Computed values

Ba3LiO6Tc (C2/c, #15)
functional: r²SCAN shifted to the HSE06 gap
principal refractive index at 589 nm (42° from a): 0.12
n (E ∥ b, λ = 589 nm): 1.58
n (λ = 589 nm, E at 36° to c): 1.80